monoclinic ordered PdSi₀.₂₅Ge₀.₇₅ (Pm) by PBE (remark: doubtful: it includes the strain energy of another functional's geometry) -> enthalpy of mixing ΔH_mix from the Pnma end members PdSi and PdGe 4.671 meV per atom
monoclinic ordered PdSi₀.₇₅Ge₀.₂₅ (Pm) by PBE (remark: doubtful: it includes the strain energy of another functional's geometry) -> enthalpy of mixing ΔH_mix from the Pnma end members PdSi and PdGe 5.966 meV per atom